Within DFT (PBEsol), tetragonal CaSnS2 in #123 is found to have a lowest zone-centre optic mode frequency (negative when imaginary) of 66.76 cm-1.
Within r2SCAN meta-GGA, rhombohedral VPbO2 in #166 (+1% uniaxial strain along [1-100]) is found to have a lowest zone-centre optic mode frequency (negative when imaginary) of 27.97 cm-1.
trigonal Ta2Si in #164 (-3% biaxial strain in the (10-10) plane) was studied in HSE06 hybrid DFT, where its lowest zone-centre optic mode frequency (negative when imaginary) equals 125.8 cm-1.
cubic VPt3 in #221 (-1% uniaxial strain along [111]) was studied in r2SCAN meta-GGA, where its lowest zone-centre optic mode frequency (negative when imaginary) equals 114.0 cm-1.
Within DFT (PBEsol), trigonal ZrHfNbN3 in #156 is found to have a lowest zone-centre optic mode frequency (negative when imaginary) of 124.8 cm-1.
Within DFT (PBEsol), Ti2Cr in Cmcm (+1.2% uniaxial strain along [010]) is found to have a lowest zone-centre optic mode frequency (negative when imaginary) of 116.1 cm-1.
Within PET-OMat-S (machine-learned potential), tetragonal GaGe2P in #122 is found to have a lowest zone-centre optic mode frequency (negative when imaginary) of 80.19 cm-1, a Tr(κL)/3 at 300 K of 17.75 W m⁻¹ K⁻¹, a lattice thermal conductivity κ⊥ (normal to c) at 300 K of 18.69 W m⁻¹ K⁻¹, a phonon thermal conductivity along the c-axis at 300 K of 15.87 W m⁻¹ K⁻¹ and an orientation-averaged phonon thermal conductivity at 300 K for isotopically pure material of 18.73 W m⁻¹ K⁻¹.
orthorhombic LaCuHfS4 in #74 was studied in DFT (PBEsol), where its lowest zone-centre optic mode frequency (negative when imaginary) equals -27.21 cm-1.
tetragonal AgNi2Ga in #123 was studied in optB88-vdW, where its lowest zone-centre optic mode frequency (negative when imaginary) equals 60.94 cm-1.
Within r2SCAN meta-GGA, Cu2HgSnTe4 in I-42m (+1.5% shear strain between [110] and [001]) is found to have a lowest zone-centre optic mode frequency (negative when imaginary) of 36.23 cm-1.
orthorhombic ordered Hg0.6Zn0.4Se in #44 was studied in DFT (PBEsol), where its lowest zone-centre optic mode frequency (negative when imaginary) equals 21.31 cm-1, its Tr(κL)/3 at 300 K equals 1.106 W m⁻¹ K⁻¹ and its orientation-averaged phonon thermal conductivity at 300 K for isotopically pure material equals 1.111 W m⁻¹ K⁻¹.
trigonal ordered AlAs0.25P0.75 in #156 was studied in DFT (PBEsol), where its lowest zone-centre optic mode frequency (negative when imaginary) equals 65.62 cm-1, its Tr(κL)/3 at 300 K equals 41.82 W m⁻¹ K⁻¹, its lattice thermal conductivity κ⊥ (normal to c) at 300 K equals 49.59 W m⁻¹ K⁻¹, its phonon thermal conductivity along the c-axis at 300 K equals 26.27 W m⁻¹ K⁻¹ and its orientation-averaged phonon thermal conductivity at 300 K for isotopically pure material equals 41.82 W m⁻¹ K⁻¹.
Within DFT (PBEsol), ScRhZn4 in F-43m is found to have a lowest zone-centre optic mode frequency (negative when imaginary) of 93.83 cm-1 and a double refraction (ne − no) of 0.000.
Within r2SCAN meta-GGA, powellite (CaMoO4) (+2% biaxial strain in the (001) plane) is found to have a lowest zone-centre optic mode frequency (negative when imaginary) of 121.8 cm-1, an average high-frequency dielectric constant of 3.685, a n_avg (long-wavelength limit, mean over directions) of 1.920 and a double refraction (ne − no) of -0.002. Experimentally, unstrained CaMoO4 (powellite, I41/a) has a size of the birefringence of 0.011 (at 589 nm). Experimentally, unstrained CaMoO4 (powellite, tetragonal, I41/a) has a refractive index of 1.974 (at 589 nm).
Within PET-OMat-S (machine-learned potential), orthorhombic Cd2Ag3 in #71 (-4.5% uniaxial strain along [001]) is found to have a lowest zone-centre optic mode frequency (negative when imaginary) of 35.90 cm-1.
Within SevenNet-0 (machine-learned potential), monoclinic Pb2Cd2S3Te in #6 is found to have a lowest zone-centre optic mode frequency (negative when imaginary) of 23.14 cm-1.
La3P2S in Immm was studied in MACE-MPA-0 (machine-learned potential), where its lowest zone-centre optic mode frequency (negative when imaginary) equals 86.33 cm-1.
tetragonal Cs5AgI4 in #139 was studied in r²SCAN+D4, where its lowest zone-centre optic mode frequency (negative when imaginary) equals 11.27 cm-1 and its n_avg (long-wavelength limit, mean over directions) equals 1.729.
Within r2SCAN meta-GGA, cubic ScMnCo4 in #216 (on the lattice of YMnCo4) is found to have a lowest zone-centre optic mode frequency (negative when imaginary) of 138.2 cm-1.
tetragonal CaPd2P4 in #139 (on the lattice of BaPd2P4) was studied in HSE06 hybrid DFT, where its lowest zone-centre optic mode frequency (negative when imaginary) equals 28.00 cm-1.
Within SevenNet-l3i5 (machine-learned potential), ilmenite NiTiO3 (-0.5% uniaxial strain along [0001]) (remark: not the ground state) is found to have a lowest zone-centre optic mode frequency (negative when imaginary) of 168.5 cm-1.
orthorhombic YPd in #63 (+2.4% uniaxial strain along [010]) was studied in MACE-MPA-0 (machine-learned potential), where its lowest zone-centre optic mode frequency (negative when imaginary) equals 84.63 cm-1.
hcp Co in P63/mmc (-2% uniaxial strain along [1-100]) was studied in r2SCAN meta-GGA (remark: doubtful: the result may have an error that comes from the set-up or the analysis), where its lowest zone-centre optic mode frequency (negative when imaginary) equals -223.7 cm-1.
cubic BAsO4 in #216 (on the lattice of BNbO4) was studied in DFT (PBEsol) (remark: doubtful: two programs disagree under PBEsol), where its lowest zone-centre optic mode frequency (negative when imaginary) equals -83.99 cm-1.